r2SCAN+rVV10 predicts that the reaction [C6H6N]* + CoCp(CO)2 → C5H5* + [C6H6N]Co(CO)2 (CoCp(CO)2 = dicarbonyl(cyclopentadienyl)cobalt) at a full inhibitor layer of aniline (bound by aniline → C6H6N* + ½ H2; 5.4 per nm²) on clean Cu(111) surface (surface cell area 1.48 nm²) (remark: not checked against measurements; the top may be a constrained point on the way into the layer) has an energy of the transition state with respect to the separated reactants of 5.90 eV.
ωB97M-V//r2SCAN+rVV10 predicts that the reaction O-H* + HfCl4 → O-HfCl3* + HCl at a full inhibitor layer of phenylphosphonic acid (bound by PhPO3H2 + OH* → PC6H6O3* + H2O; 3.4 per nm²), less one molecule per cell, on amorphous SiO2 with 4.1 OH per nm² (1.45 nm² cell) (remark: not checked against measurements; one patch of a glass that a learned potential made; the slab has a lower form) has an energy of the transition state with respect to the separated reactants of -0.59 eV, a transition-state energy relative to the adsorbed state of 1.41 eV, an ETS(inhibited) − ETS(uninhibited), each at its best site of 0.13 eV, a reaction energy from the separated reactants to the adsorbed products of -0.65 eV and a ΔEr for non-interacting reactants going to non-interacting products of -0.83 eV.
rev-vdW-DF2//r2SCAN+rVV10 gives the reaction Hf(NMe2)4 → C8H23HfN4* + H* (by C-H scission; Hf(NMe2)4 = tetrakis(dimethylamido)hafnium) at a full inhibitor layer of 1-octanethiol (bound by OctSH → C8H17S* + ½ H2; 5.7 per nm²) on bare Ru(0001) (1.57 nm² cell) (remark: not checked against measurements; a structure isn't fully relaxed; from a constrained structure, not a true saddle; the inhibitors move aside, over an unknown barrier) an energy of the transition state with respect to the separated reactants of 5.95 eV, a transition-state energy relative to the adsorbed state of 6.39 eV and an ETS(inhibited) − ETS(uninhibited), each at its best site of 8.78 eV.
rev-vdW-DF2//r2SCAN+rVV10 predicts that the reaction [C4H9S]* + HfCp(OMe)3 → OMe* + [C4H9S]Hf(C5H5)(OMe)2 (HfCp(OMe)3 = (cyclopentadienyl)trimethoxohafnium) at a full inhibitor layer of butanethiol (bound by BuSH → C4H9S* + ½ H2; 6.1 per nm²), less one molecule per cell, on clean W(110) surface (surface cell area 1.48 nm²) (remark: not checked against measurements; from a constrained structure, not a true saddle; the reference layer relaxed to a lower form) has an energy of the transition state with respect to the separated reactants of 3.31 eV and a transition-state energy relative to the adsorbed state of 3.95 eV.
optB88-vdW//r2SCAN+rVV10 predicts that the reaction O-H* + Hf(NMe2)4 → O-Hf(NMe2)3* + HNMe2 (Hf(NMe2)4 = tetrakis(dimethylamido)hafnium) at a full inhibitor layer of bis(dimethylamino)dimethylsilane (bound by SiMe2(NMe2)2 + H* → SiC4H12N* + C2H7N; 1.9 per nm²) on disordered RuO₂ layer on Ru(0001), with 3.8 OH per nm² (a model of ruthenium's native oxide) (surface cell area 1.57 nm²) (remark: not checked against measurements; its electronic state is in doubt; one patch of a glass that a learned potential made; the top may be a constrained point on the way into the layer) has an energy of the transition state with respect to the separated reactants of -0.24 eV and an ETS(inhibited) − ETS(uninhibited), each at its best site of 2.98 eV.
rev-vdW-DF2//r2SCAN+rVV10 predicts that the reaction [C6H6N]* + MoO2Cl2 → Cl* + [C6H6N]MoO2Cl at a full inhibitor layer of aniline (bound by aniline → C6H6N* + ½ H2; 3.9 per nm²), less one molecule per cell, on Mo(110) surface covered by half a monolayer of oxygen on triply coordinated sites in a (2×1) pattern (surface cell area 1.82 nm²) (remark: not checked against measurements; a lower path may exist; the top may be a constrained point on the way into the layer) has an energy of the transition state with respect to the separated reactants of -0.25 eV.
rev-vdW-DF2//r2SCAN+rVV10 gives the reaction [C4H12NSi]* + Hf(NMe2)4 → NMe2* + [C4H12NSi]Hf(NMe2)3* (Hf(NMe2)4 = tetrakis(dimethylamido)hafnium) at a full inhibitor layer of bis(dimethylamino)dimethylsilane (bound by SiMe2(NMe2)2 → SiC4H12N* + C2H6N*; 1.3 per nm²) on bare cubic TaN(100), distorted (1.54 nm² cell) (remark: not checked against measurements; from a constrained structure, not a true saddle; its electronic state is in doubt; the ideal slab's distortion is peculiar to this cell) an energy of the transition state with respect to the separated reactants of 2.68 eV and a transition-state energy relative to the adsorbed state of 3.41 eV.
r2SCAN+rVV10 predicts that the reaction [C7H5O2]* + Ru(tmm)(CO)3 → [C7H5O2]Ru(tmm)(CO)2* + CO (Ru(tmm)(CO)3 = tricarbonyl(trimethylenemethane)ruthenium) at a full inhibitor layer of benzoic acid (bound by PhCOOH → C7H5O2* + ½ H2; 5.6 per nm²), less one molecule per cell, on bare TiN(100) (1.78 nm² cell) (remark: not checked against measurements; from a constrained structure, not a true saddle) has an energy of the transition state with respect to the separated reactants of 6.69 eV and a transition-state energy relative to the adsorbed state of 7.12 eV.
optB88-vdW//r2SCAN+rVV10 gives the reaction Ru(tmm)(CO)3 → C7H5O3Ru* + H* (by C-H scission; Ru(tmm)(CO)3 = tricarbonyl(trimethylenemethane)ruthenium) at a full inhibitor layer of 3-hexyne (bound by hexyne → C6H9* + ½ H2; 3.0 per nm²), less one molecule per cell, on clean Pt(111) surface (surface cell area 1.67 nm²) (remark: not checked against measurements) an energy of the transition state with respect to the separated reactants of 0.37 eV, a transition-state energy relative to the adsorbed state of 0.52 eV, an ETS(inhibited) − ETS(uninhibited), each at its best site of 2.58 eV and a reaction energy from the separated reactants to the adsorbed products of 0.09 eV.
HSE06-D3(BJ)//r2SCAN+rVV10 gives the reaction N-H* + HfCl4 → N-HfCl3* + HCl at a full inhibitor layer of (3-aminopropyl)triethoxysilane (bound by APTES → SiC9H22NO3* + H*; 1.7 per nm²) on amorphous Si3N4 with 4.3 NH2 and 4.3 NH per nm² (1.16 nm² cell) (remark: not checked against measurements; its edge-sharing tetrahedra may be unusually reactive; one patch of a glass that a learned potential made; the reference layer relaxed to a lower form; the slab has a lower form) an energy of the transition state with respect to the separated reactants of -0.70 eV, a transition-state energy relative to the adsorbed state of 1.44 eV and an ETS(inhibited) − ETS(uninhibited), each at its best site of 0.80 eV.
optB88-vdW//r2SCAN+rVV10 gives the reaction O-H* + Hf(NMe2)4 → O-Hf(NMe2)3* + HNMe2 (Hf(NMe2)4 = tetrakis(dimethylamido)hafnium) at a full inhibitor layer of imidazole (bound by imidazole + OH* → C3H3N2* + H2O; 3.3 per nm²) on amorphous HfO2 with 6.7 OH per nm² (1.19 nm² cell) (remark: not checked against measurements; one patch of a glass that a learned potential made) an energy of the transition state with respect to the separated reactants of -1.48 eV, an ETS(inhibited) − ETS(uninhibited), each at its best site of 0.53 eV, a reaction energy from the separated reactants to the adsorbed products of -2.01 eV and a ΔEr for non-interacting reactants going to non-interacting products of -2.17 eV.
r2SCAN+rVV10 predicts that the reaction O-H* + MoOCl4 → O-MoOCl3* + HCl on Si₀.₅Ge₀.₅(100):OH,H with OH on Si and H on Ge in each dimer, alternating sides along the row (surface cell area 1.22 nm²) (remark: this method missed its lab check on barriers; one random arrangement of the alloy) has an energy of the transition state with respect to the separated reactants of -1.03 eV.
r2SCAN+rVV10 predicts that the reaction Ru(tmm)(CO)3 → C7H5O3Ru* + H* (by C-H scission; Ru(tmm)(CO)3 = tricarbonyl(trimethylenemethane)ruthenium) at a full inhibitor layer of aniline (bound by aniline → C6H6N* + ½ H2; 3.0 per nm²), less one molecule per cell, on clean Rh(111) surface (surface cell area 0.99 nm²) (remark: not checked against measurements; r2SCAN+rVV10's magnetism here may be an artefact) has an energy of the transition state with respect to the separated reactants of -0.16 eV, a transition-state energy relative to the adsorbed state of 0.67 eV, an ETS(inhibited) − ETS(uninhibited), each at its best site of 3.36 eV and a reaction energy from the separated reactants to the adsorbed products of -0.83 eV.
r2SCAN+rVV10 gives the reaction MoOF3* + H2 → MoHF3(OH)* on m-ZrO₂(1̄11), hydroxylated with 4.5 μ2-OH per nm², bearing the product of O-H* + MoOF₄ → O-MoOF₃* + HF (surface cell area 1.33 nm²) (remark: not checked against measurements) an energy of the transition state with respect to the separated reactants of 1.28 eV and a reaction energy from the separated reactants to the adsorbed products of 0.11 eV.
r2SCAN+rVV10 predicts that the reaction [C6H5N]H* + Ru(EtCp)2 → [C6H5N]Ru(EtCp)* + EtCpH (Ru(EtCp)2 = bis(ethylcyclopentadienyl)ruthenium) at a full inhibitor layer of aniline (bound by aniline → C6H6N* + H*; 2.7 per nm²), less one molecule per cell, on bare NiSi(010), in the setting Pnma, whose b is the shortest axis (1.13 nm² cell) (remark: not checked against measurements; from a constrained structure, not a true saddle; the slab has a lower form) has an energy of the transition state with respect to the separated reactants of 2.87 eV.
optB88-vdW//r2SCAN+rVV10 predicts that the reaction Ru(PhEt)* + H2 → RuH(PhEt·H)* on amorphous MoO3 with 4.1 OH per nm² (a model of molybdenum's native oxide), carrying the product of Ru(PhEt)(Et-chd) → Ru(PhEt)* + Et-chd (1.46 nm² cell) (remark: not checked against measurements; a lower path may exist; an approximate top, which may be no true saddle; one patch of a glass that a learned potential made; the precursor's own reaction is doubtful) has an energy of the transition state with respect to the separated reactants of 0.97 eV.
r2SCAN+rVV10 gives the reaction Ru(tmm)(CO)3 → Ru(tmm)(CO)3* (between the inhibitors; Ru(tmm)(CO)3 = tricarbonyl(trimethylenemethane)ruthenium) at a full inhibitor layer of trimethoxy(propyl)silane (bound by Si(nPr)(OMe)3 → SiC6H15O3* + ½ H2; 1.4 per nm²) on clean Co(0001) surface (surface cell area 1.47 nm²) (remark: not checked against measurements; the top may be a constrained point on the way into the layer) an energy of the transition state with respect to the separated reactants of 0.00 eV and a transition-state energy relative to the adsorbed state of 0.54 eV.
rev-vdW-DF2//r2SCAN+rVV10 gives the reaction [C4H9S]* + MoO2Cl2 → Cl* + [C4H9S]MoO2Cl at a full inhibitor layer of butanethiol (bound by BuSH + NH2* → C4H9S* + NH3; 3.4 per nm²), less one molecule per cell, on Si(100)-(2×1), with one NH2 and one H on each dimer, and every NH2 on the same side of the row (1.18 nm² cell) (remark: not checked against measurements) an energy of the transition state with respect to the separated reactants of 0.11 eV, a transition-state energy relative to the adsorbed state of 1.16 eV, a reaction energy from the separated reactants to the adsorbed products of -0.70 eV and a ΔEr for non-interacting reactants going to non-interacting products of 0.19 eV.
HSE06-D3(BJ)//r2SCAN+rVV10 gives the reaction O-H* + MoO2Cl2 → O-MoO2Cl* + HCl at a full inhibitor layer of acetylacetone (enol) (bound by Hacac + OH* → C5H7O2* + H2O; 2.8 per nm²) on model of the native oxide film on cobalt, wurtzite CoO(0001) with bridging OH at a surface density of 5.7 nm⁻² (surface cell area 1.40 nm²) (remark: not checked against measurements; from a constrained structure, not a true saddle; its electronic state is in doubt; the top may be a constrained point on the way into the layer; the true top may be higher) an energy of the transition state with respect to the separated reactants of -0.88 eV, a transition-state energy relative to the adsorbed state of 1.58 eV and an ETS(inhibited) − ETS(uninhibited), each at its best site of 0.65 eV.
optB88-vdW//r2SCAN+rVV10 gives the reaction Mo(PhEt)2 → Mo(PhEt)* + PhEt (Mo(PhEt)2 = bis(ethylbenzene)molybdenum) on amorphous Al₂O₃ bearing 7.2 fluorine atoms per square nanometer (surface cell area 2.22 nm²) (remark: r2SCAN+rVV10 missed its lab check on barriers; a higher saddle may lie on the way; a lower path may exist; a structure isn't fully relaxed; one patch of a glass that a learned potential made; the saddle covers only part of the step; the slab has a lower form) an energy of the transition state with respect to the separated reactants of 0.62 eV.